Task: estimate the r2SCAN result for Ca3GeN (Pm-3m).
Answer: states at the Fermi level per eV per atom of its element (Ca 3d) 0.31, states at the Fermi level per eV per atom of its element (Ge 4s) 0.007, states at the Fermi level per eV per atom of its element (Ge 4p) 1.65 and states at the Fermi level per eV per atom of its element (N 2p) 0.26

Q: What does r²SCAN+rVV10 give for Cs3Th2PuSe6 (C2/m)?
A: The states at the Fermi level per eV per atom of its element (Th 6d) is 0.87, the states at the Fermi level per eV per atom of its element (Th 5f) is 0.24, the states at the Fermi level per eV per atom of its element (Pu 6d) is 0.64, the states at the Fermi level per eV per atom of its element (Pu 5f) is 0.67 and the states at the Fermi level per eV per atom of its element (Se 4p) is 0.059.

Q: What does r2SCAN give for Sn2NiLa6 (#225)?
A: The states at the Fermi level per eV per atom of its element (La 5d) is 0.94, the states at the Fermi level per eV per atom of its element (La 4f) is 0.13, the states at the Fermi level per eV per atom of its element (Ni 3d) is 0.51, the states at the Fermi level per eV per atom of its element (Sn 5s) is 0.009 and the states at the Fermi level per eV per atom of its element (Sn 5p) is 0.16.

Task: estimate the r²SCAN+rVV10 result for Tl3MnSn2Te6 (C2/m).
Answer: states at the Fermi level per eV per atom of its element (Te 5p) 0.57

Task: estimate the r2SCAN result for TlCa3 (#225).
Answer: states at the Fermi level per eV per atom of its element (Ca 3d) 0.70, states at the Fermi level per eV per atom of its element (Tl 6s) 0.008 and states at the Fermi level per eV per atom of its element (Tl 6p) 0.29

Task: estimate the r2SCAN result for InNb6Te3Se5 (P-6).
Answer: states at the Fermi level per eV per atom of its element (In 5s) 0.028, states at the Fermi level per eV per atom of its element (In 5p) 0.42, states at the Fermi level per eV per atom of its element (Nb 4d) 0.48, states at the Fermi level per eV per atom of its element (Te 5s) 0.016, states at the Fermi level per eV per atom of its element (Te 5p) 0.078 and states at the Fermi level per eV per atom of its element (Se 4p) 0.079

Task: estimate the r2SCAN result for La2Al2Sn (Cmcm).
Answer: states at the Fermi level per eV per atom of its element (La 5d) 0.69, states at the Fermi level per eV per atom of its element (La 4f) 0.048, states at the Fermi level per eV per atom of its element (Al 3p) 0.24, states at the Fermi level per eV per atom of its element (Sn 5s) 0.005 and states at the Fermi level per eV per atom of its element (Sn 5p) 0.11

Task: estimate the r2SCAN result for In3CoLu8 (#186).
Answer: states at the Fermi level per eV per atom of its element (Lu 5d) 0.15, states at the Fermi level per eV per atom of its element (Lu 4f) 0.00, states at the Fermi level per eV per atom of its element (Co 3d) 0.099, states at the Fermi level per eV per atom of its element (In 5s) 0.005 and states at the Fermi level per eV per atom of its element (In 5p) 0.067

Q: What does r2SCAN give for ZnRhHf2 (#123)?
A: The states at the Fermi level per eV per atom of its element (Hf 5d) is 0.68, the states at the Fermi level per eV per atom of its element (Rh 4d) is 0.63 and the states at the Fermi level per eV per atom of its element (Zn 3d) is 0.008.

Task: estimate the r²SCAN+rVV10 result for BiY4AsTe2 (#10).
Answer: states at the Fermi level per eV per atom of its element (Y 4d) 0.69, states at the Fermi level per eV per atom of its element (Bi 6s) 0.004, states at the Fermi level per eV per atom of its element (Bi 6p) 0.097, states at the Fermi level per eV per atom of its element (As 4s) 0.006, states at the Fermi level per eV per atom of its element (As 4p) 0.060 and states at the Fermi level per eV per atom of its element (Te 5s) 0.005

Q: What does r2SCAN give for AgCu4Sr (#65)?
A: The states at the Fermi level per eV per atom of its element (Sr 4d) is 0.65, the states at the Fermi level per eV per atom of its element (Cu 3d) is 0.10 and the states at the Fermi level per eV per atom of its element (Ag 4d) is 0.059.

Task: estimate the r²SCAN+U+rVV10 result for CuRbBr3 (#139).
Answer: states at the Fermi level per eV per atom of its element (Cu 3d) 0.12 and states at the Fermi level per eV per atom of its element (Br 4p) 0.088

Task: estimate the r2SCAN result for GaNi4Ca2As3 (#115).
Answer: states at the Fermi level per eV per atom of its element (Ca 3d) 0.34, states at the Fermi level per eV per atom of its element (Ni 3d) 0.77, states at the Fermi level per eV per atom of its element (Ga 4s) 0.073, states at the Fermi level per eV per atom of its element (Ga 4p) 0.36, states at the Fermi level per eV per atom of its element (As 4s) 0.041 and states at the Fermi level per eV per atom of its element (As 4p) 0.44

Q: What does r2SCAN give for AlPtPd6 (#123)?
A: The states at the Fermi level per eV per atom of its element (Pd 4d) is 1.18, the states at the Fermi level per eV per atom of its element (Pt 5d) is 1.55 and the states at the Fermi level per eV per atom of its element (Al 3p) is 0.18.

Task: estimate the r2SCAN result for Ba4CuAu3 (Pmm2).
Answer: states at the Fermi level per eV per atom of its element (Ba 5d) 0.94, states at the Fermi level per eV per atom of its element (Cu 3d) 0.053 and states at the Fermi level per eV per atom of its element (Au 5d) 0.041

Task: estimate the r2SCAN result for CuNi3Sc2 (#194).
Answer: states at the Fermi level per eV per atom of its element (Sc 3d) 0.48, states at the Fermi level per eV per atom of its element (Ni 3d) 0.36 and states at the Fermi level per eV per atom of its element (Cu 3d) 0.12